Formula  Case  Method  Remark  Result
Cu_3 on bare Si(100)-p(2×2) featuring buckled surface dimers, no passivation  putative global minimum, unreacted with the surface  GGA-PBEsol  the same calculation in r2SCAN+rVV10 missed its lab check; may include a change of the surface itself; an atom lies within the surface; includes the cost of raising sunken adatoms to the surface; the intact adatom is only metastable  per-atom dissociation energy of the supported cluster into isolated adatoms -0.25 eV; E_detach (one atom to an isolated adatom) 0.01 eV
adsorbed zinc cluster of 4 atoms on clean GaN(10-10)  putative global minimum, unreacted with the surface  rev-vdW-DF2  the same calculation in r2SCAN+rVV10 missed its lab check  per-atom dissociation energy of the supported cluster into isolated adatoms 0.07 eV; E_detach (one atom to an isolated adatom) 0.19 eV; energy per atom relative to the bulk metal 0.19 eV; binding energy per atom relative to free atoms (positive = bound) 0.92 eV; E_2 + E_2 − E_N (adsorbed clusters, N the total number of atoms) 0.42 eV
a 2-atom Bi cluster on β-Si3N4(10-10) with 4.5 NH2 and 4.5 NH per nm²  lowest form found, unreacted with the surface  GGA-PBEsol  the same calculation in r2SCAN+rVV10 missed its lab check; may include a change of the surface itself  per-atom dissociation energy of the supported cluster into isolated adatoms 1.66 eV; E_detach (one atom to an isolated adatom) 3.32 eV; binding energy per atom relative to free atoms (positive = bound) 1.81 eV
In_4/SiO2(101) (α-cristobalite, 2.4 OSiMe3 nm⁻², 2.4 OH nm⁻²)  putative global minimum, unreacted with the surface  r²SCAN+rVV10  this method missed its lab check; an atom lies within the surface; may include a change of the surface itself; includes the cost of raising sunken adatoms to the surface  per-atom dissociation energy of the supported cluster into isolated adatoms 0.78 eV; E_detach (one atom to an isolated adatom) 1.31 eV
Re4 cluster adsorbed on the bare theta-TaN(0001) surface with Ta termination  putative global minimum, unreacted with the surface  GGA-PBEsol  the same calculation in r2SCAN+rVV10 missed its lab check  per-atom dissociation energy of the supported cluster into isolated adatoms 0.24 eV; E_detach (one atom to an isolated adatom) 0.73 eV; energy per atom relative to the bulk metal 0.92 eV; binding energy per atom relative to free atoms (positive = bound) 7.87 eV; E_2 + E_2 − E_N (adsorbed clusters, N the total number of atoms) 1.10 eV
Nb3 cluster adsorbed on clean alpha-Al2O3(0001)  putative global minimum, unreacted with the surface  r²SCAN+rVV10  this method missed its lab check; a much lower form may have been missed; the heaped form may be barely stable, or a saddle  per-atom dissociation energy of the supported cluster into isolated adatoms 1.27 eV; E_detach (one atom to an isolated adatom) 2.36 eV; energy per atom relative to the bulk metal 2.32 eV; binding energy per atom relative to free atoms (positive = bound) 4.44 eV
adsorbed zinc cluster of 6 atoms on clean TiN(100)  putative global minimum, unreacted with the surface  r²SCAN+rVV10  this method missed its lab check; a larger cell may hold a lower, longer shape  per-atom dissociation energy of the supported cluster into isolated adatoms 0.66 eV; E_detach (one atom to an isolated adatom) 1.19 eV; energy per atom relative to the bulk metal 0.61 eV; binding energy per atom relative to free atoms (positive = bound) 1.08 eV; E_4 + E_2 − E_N (adsorbed clusters, N the total number of atoms) 1.37 eV; E_3 + E_3 − E_N (adsorbed clusters, N the total number of atoms) 1.81 eV
adsorbed aluminum cluster of 6 atoms on clean RuO2(110)  putative global minimum, unreacted with the surface  r²SCAN+rVV10  this method missed its lab check; a larger cell may hold a lower, longer shape; rests on an intact structure that is metastable against reacting with the surface; the slab's magnetism may be an artefact  per-atom dissociation energy of the supported cluster into isolated adatoms -0.04 eV; E_detach (one atom to an isolated adatom) -0.23 eV; energy per atom relative to the bulk metal -1.17 eV; binding energy per atom relative to free atoms (positive = bound) 4.91 eV; E_4 + E_2 − E_N (adsorbed clusters, N the total number of atoms) -0.75 eV; E_3 + E_3 − E_N (adsorbed clusters, N the total number of atoms) 0.05 eV